DFT results

We ran r2SCAN on In2Au2La in I4/mmm and found that its formation energy is -0.70 eV/atom.

We ran r2SCAN on Ir2Mg2Ge in C2/c and found that its formation energy is -0.47 eV/atom.

When Os4SmB4 in P4_2/n is calculated with r2SCAN, the formation energy is -0.44 eV/atom.

We ran r2SCAN+rVV10 on Ce3LaSe4 in Cmmm and found that its formation energy is -2.17 eV/atom.

We ran r2SCAN on MoCs2O2F4 in Cmc2_1 and found that its formation energy is -2.81 eV/atom.

We ran r2SCAN on Sc2MnIn in P4/mmm and found that its formation energy is -0.33 eV/atom.

When InLaCa2 in P4/mmm is calculated with r2SCAN, the formation energy is -0.33 eV/atom.

When NiYSi2 in R-3m is calculated with r2SCAN, the formation energy is -0.80 eV/atom.

We ran r2SCAN on Ni2TiZr2 in P4/mbm and found that its formation energy is -0.29 eV/atom.

When SrAgCs2F6 in I4/mmm is calculated with r2SCAN, the formation energy is -2.84 eV/atom.

We ran r2SCAN+rVV10 on CdSbI in P21/m and found that its formation energy is -0.35 eV/atom.

When Ni5GeTe2 in I4/mmm is calculated with r2SCAN+rVV10, the formation energy is -0.26 eV/atom.

We ran r2SCAN on BiRh2Ca5 in I4/mcm and found that its formation energy is -0.59 eV/atom.

When V3Rb4F10 in I4/mmm is calculated with r2SCAN+U, the formation energy is -3.06 eV/atom.

When La2Ni4ZnGa3 in P-4m2 is calculated with r2SCAN, the formation energy is -0.51 eV/atom.

When Nb4Fe2N in Fd-3m is calculated with r2SCAN, the formation energy is -0.47 eV/atom.

When Au5PtLi2 in I4/mmm is calculated with r2SCAN, the formation energy is -0.38 eV/atom.

When SnAu2Te3 in P-3m1 is calculated with r2SCAN+rVV10, the formation energy is -0.10 eV/atom.

When W2UAg2O10 in Pnma is calculated with r2SCAN, the formation energy is -2.16 eV/atom.

When α-Th2Fe7 in P63/mmc is calculated with r2SCAN, the formation energy is 0.04 eV/atom.

We ran r2SCAN+rVV10 on ScRb3Sb2Se6 in C2/m and found that its formation energy is -1.14 eV/atom.

When C4H7N3O4S in P2_1/c is calculated with r2SCAN+rVV10, the formation energy is -0.55 eV/atom.

We ran r2SCAN+rVV10 on C12H8N4S4Zn in C2/c and found that its formation energy is 0.02 eV/atom.

When OsBa2O5 in Pnma is calculated with r2SCAN, the formation energy is -2.26 eV/atom.

We ran r2SCAN on Ce3Cm5N8 in R-3m and found that its formation energy is -1.62 eV/atom.

We ran r2SCAN+rVV10 on C9H6N12S4Zn4 in R3m and found that its formation energy is -0.11 eV/atom.

We ran r2SCAN on Hf8MnNi2 in C2/m and found that its formation energy is -0.12 eV/atom.

When Nd2NCl3 in Pbcn is calculated with r2SCAN, the formation energy is -2.43 eV/atom.

When IrNiMg2 in P4/mmm is calculated with r2SCAN, the formation energy is -0.25 eV/atom.

When C16H14O6 in Pba2 is calculated with r2SCAN+rVV10, the formation energy is -0.31 eV/atom.

We ran r2SCAN on Al7Ca in Fm-3m and found that its formation energy is 0.01 eV/atom.

We ran r2SCAN+U on Cu2PbCaF8 in I-4 and found that its formation energy is -2.59 eV/atom.